Calculated properties

Compound; System; Method; Remark; Interstitial-F binding energy (positive if bound) relative to 2 separate F_i 4.8 Å into amorphous SiO2, Fermi energy at the a-HfO2 VBM [eV]
oxygen vacancy with 2 incorporated fluorine atoms near the interface of amorphous HfO2 on amorphous SiO2; 0.8 angstroms inside the SiO2 (amorphous) from interface 1; HSE06 hybrid DFT; "one site in one model; a nearby site is lower; a lower state of another sort isn't counted; not checked against measurements"; 6.13